With r2SCAN meta-GGA, we obtain for Sr on Hf's site next to Y on Hf's site in monoclinic HfO2 [P21/c] a relative energy of the most stable configuration found at 4.54 Å separation (q = -3, closest pair set to zero) of -0.10 eV.
With r2SCAN meta-GGA, we obtain for a pair made of an O vacancy defect and a Hf-for-Zr substitution in m-zirconium(IV) oxide a relative energy of the most stable configuration found at 4.91 Å separation (q = +2, closest pair set to zero) of 0.01 eV and a relative energy of the most stable configuration found at 5.02 Å separation (q = +2, closest pair set to zero) of 0.03 eV.